First-principles data

Q: What does r2SCAN meta-GGA give for Co1 Nb1 Sn1 in F4̄3m?
A: The formation energy is -0.30 eV per atom.

Q: What does r2SCAN+rVV10 give for Bi2 K3 Np1 S6 in C2/m?
A: The cell volume per atom is 26.9 Å³/atom.